DFT results

Compound & Space group & Method & ΔH$_f$ [eV atom⁻¹] \\
\hline
Li$_2$HgSiO$_4$ & I$\bar{4}$2m & DFT-r2SCAN & -2.1 \\